compound  case  theory  remark  result
clean bixbyite In₂O₃(111)  reaction In* + 3 HCl(g) + 2 THF(g) → In vacancy holding 3 H + InCl3(THF)2(g) at a top In atom (originally bonded to 5 O), simulation cell with a 1.78 nm² cross-section parallel to the surface  HSE06-D3(BJ)//r2SCAN+rVV10  not checked against measurements  energy change of the overall reaction per etched atom -3.26 eV
isolated neutral Co–Se diatomic system  minimum-energy electronic state among those found  scalar-relativistic r2SCAN  -  highest occupied molecular orbital (HOMO) energy at r = 0.25 Å -5.79 eV; highest occupied molecular orbital (HOMO) energy at r = 0.3 Å -5.96 eV; highest occupied molecular orbital (HOMO) energy at r = 0.35 Å -3.46 eV; highest occupied molecular orbital (HOMO) energy at r = 0.4 Å -2.68 eV; highest occupied molecular orbital (HOMO) energy at r = 0.45 Å -3.19 eV; highest occupied molecular orbital (HOMO) energy at r = 0.5 Å -3.52 eV
amorphous SiO₂ with 4.1 OH per 100 Å² of surface  reaction O-H* + RuO4 → O-RuO3(OH)* at a full inhibitor layer of pivalic acid (bound by tBuCOOH + OH* → C5H9O2* + H2O; 2.8 per nm²), less one molecule per cell,, A = 1.45 nm², P = 10 Pa  transition-state theory on HSE06-D3(BJ)//r2SCAN+rVV10  not checked against measurements; its electronic state is in doubt; one patch of a glass that a learned potential made; the product can fall back, so it assumes a further step that takes 1 s; the slab has a lower form; with estimated vibrations  log10 of net reaction events per site per second at 150 °C, disregarding competing reactions -21.4; log10 of net reaction events per site per second at 250 °C, disregarding competing reactions -19.7; log10 of net reaction events per site per second at 350 °C, disregarding competing reactions -18.4
Er-for-Hf substitution at the (010)-plane 180° ferroelectric domain wall in o-phase (Pca2_1) Hf₀.₅Zr₀.₅O₂  Pbca-like wall with tetragonal mode reversed and polar layers in registry, layered cation order along c, q = -1, defect at (0, 0, 0) in the nonpolar parent cell, one defect per 53 Å² of wall  r2SCAN on r2SCAN+rVV10 geometries  not checked against measurements; uncorrected for its images' field, which can attract the wall  E_bind (defect–wall, positive when attractive) 0.044 eV; abs(E_domain 1 − E_domain 2) of the defect 0.001 eV
loss of one H atom from adsorbed CHCHCHCH to the Mo(110) surface, leaving CHCHCHC* and H*  -  harmonic transition-state theory on rev-vdW-DF2  this method missed its lab check on barriers  log10 of the forward rate constant in s⁻¹ at 200 °C 8.8; log10 of the forward rate constant in s⁻¹ at 300 °C 9.6; log10 of the forward rate constant in s⁻¹ at 400 °C 10.2; log10 of the reverse rate constant in s⁻¹ at 300 °C, per site at unit coverages 5.8
O vacancy in amorphous In–Ga–Zn–O with a cation ratio In:Ga:Zn of 3:1:2  mean of the samples  DD-PBE0 + transition-state theory with r2SCAN prefactors  a learned potential made the glass; not checked against measurements  effective activation energy of defect diffusion, charge state +2, 100 to 400 °C 1.44 eV
AlN(101̄0) (clean surface)  surface N atom (bonded to 3 Al, and to Mg of the adsorbate; 0.1 Å above the adsorbate-free surface's top heavy atom; one of 2 alike) beside intact adsorbed MgCp2, θ = 1.08 nm⁻²  r2SCAN+rVV10  partly dissociated, with a bond stretched by over 18%  smallest bond length d(N–Al) 1.83 Å; longest N–Al bond 1.88 Å; interatomic distance of the N-Mg bond (substrate to adsorbate) 2.12 Å
isolated neutral Sr–Pt diatomic system  lowest state found, impact parameter b = 0, vs. E_cm  scalar-relativistic ωB97M-V  not checked against measurements  apsis of the collision at 300 eV 0.953 Å; apsis of the collision at 1000 eV 0.712 Å; apsis of the collision at 3000 eV 0.521 Å
amorphous-phase Y₂Si₂O₇  reaction Y-O + H2O → Y-OH + H-O of one molecule with one Y-O bond, at one 2.19 Å bond picked as typical, with the attacked Y bonded to 7 O, and the leaving O to 1 Si and 2 Y at angles of 108° and 141° to the bond, with the molecule beside it, before it reacts  r2SCAN+rVV10  a learned potential made the glass; other bonds change too  Bader charge on the attacked Y atom 2.30 e; Bader charge on the leaving O atom -1.54 e; Bader charge of the molecule-derived O -1.33 e; Bader charge on the transferred H atom 0.66 e
Σ41 (540)[001] symmetric tilt grain boundary in rock-salt TiN  -  LAK + Landauer transport  the same calculation in r2SCAN missed its lab check on pure metals' clean boundaries; a lower structure may exist  areal resistance 0.636 fΩ m²; mean electron reflectivity 44.5 %; areal Landauer conductance 0.6993 ×10¹⁵ S/m²
(Be, Zr)-codoped w-GaN with Be on 8.33% and Zr on 8.33% of cation sites  no applied stress, one SQS realization with cell contents Ga₄₀Be₄Zr₄N₄₈  r2SCAN+rVV10  this method missed its lab check  basal-plane high-frequency permittivity ε_∞,11, 3 ∥ c 5.65; high-frequency dielectric constant parallel to the c axis 5.84
the aqueous equilibrium [NbOF2(OH)2(H2O)]⁻ + HF ⇌ [NbOF3(OH)(H2O)]⁻ + H2O  -  ωB97M-V/SMD//B3LYP-D4 with 12 explicit outer waters plus a DLPNO-CCSD(T) correction found without them  not checked against measurements, and ωB97M-V/SMD's mean absolute error on binding constants is 1.8 log units  common logarithm of the reaction equilibrium constant at 25 °C 4.2